DFT results

r²SCAN+rVV10 run on clean Si-Co-Si trilayer-terminated CoSi2(111), O atom (bonded to Mo, and to Si and Co of the surface; one of 2 alike) of intact adsorbed MoO2Cl2, adsorbed at an areal density of 0.91/nm² (remark: partly dissociated, with a bond stretched by over 18%) finished: oxygen–molybdenum bond length = 2.04 Å, length of the O-Si bond to the substrate = 1.67 Å, length of the O-Co bond to the substrate = 1.98 Å, vertical position with respect to the top non-H surface atom prior to adsorption = 1.2 Å
r²SCAN+rVV10 run on clean Ru(0001) surface, O atom (in ClMoO2; bonded to Mo, and to Ru of the surface; one of 2 alike) of the adsorbed product of the step MoO2Cl2 → MoO2Cl* + Cl*, adsorbed at an areal density of 0.99/nm² (remark: the product may have lower forms) finished: oxygen–molybdenum bond length = 1.78 Å, length of the O-Ru bond to the substrate = 2.06 Å, vertical position with respect to the top non-H surface atom prior to adsorption = 2.1 Å
r²SCAN+rVV10 run on hydroxylated monoclinic HfO2(-111), with 2.3 terminal OH and 2.3 bridging OH per nm², surface O atom (bonded to Mo of the adsorbate; accepting an H bond from O; 0.7 Å above the adsorbate-free surface's top heavy atom) beside the adsorbed product of the step O-H* + MoOCl4 → O-MoOCl3* + HCl, coverage 0.76 per nm² (remark: the product may have lower forms) finished: length of the O-Mo bond to the adsorbed species = 1.71 Å, H-bond distance as acceptor, measured to the H on the donor O = 1.68 Å
r²SCAN+rVV10 run on pristine NiAl(110), O atom (in Cl3MoO; bonded to Mo, and to Al of the surface) of reacted MoOCl4 (split into Cl3MoO (on Al and Ni) and Cl (on Al and Ni)), adsorbed at an areal density of 1.08/nm² (remark: other products may be lower) finished: oxygen–molybdenum bond length = 1.78 Å, length of the O-Al bond to the substrate = 1.90 Å, vertical position with respect to the top non-H surface atom prior to adsorption = 2.0 Å
r²SCAN+rVV10 run on low-cristobalite SiO2 (101) facet terminated by single silanols at 4.9/nm², O atom (in Cl2HMoOS; bonded to Mo) of the adsorbed product of the step O-MoOCl3* + H2S → O-MoOCl2(SH)* + HCl (earlier: MoOCl4 binds at O-H and loses Cl as HCl), adsorbed at an areal density of 0.61/nm² (remark: the product may have lower forms) finished: oxygen–molybdenum bond length = 1.66 Å, vertical position with respect to the top non-H surface atom prior to adsorption = 2.9 Å
r²SCAN+rVV10 run on F/Si(100)-(2×1) (1 ML, one F per dimer atom), O atom (bonded to Mo) of intact adsorbed MoO2Cl2, adsorbed at an areal density of 0.85/nm² (remark: a bond of the surface opens) finished: oxygen–molybdenum bond length = 1.66 Å, vertical position with respect to the top non-H surface atom prior to adsorption = 1.3 Å
r²SCAN+rVV10 run on clean Mo(110) surface, O atom (bonded to Mo, and to 3 Mo of the surface) of intact adsorbed MoO2Cl2, adsorbed at an areal density of 0.89/nm² (remark: partly dissociated, with a bond stretched by over 18%; at best metastable, as a reacted form is lower) finished: oxygen–molybdenum bond length = 2.07 Å, d_min(O_ads–Mo_surf) = 2.09 Å, longest O–Mo bond length to the surface = 2.19 Å, vertical position with respect to the top non-H surface atom prior to adsorption = 1.4 Å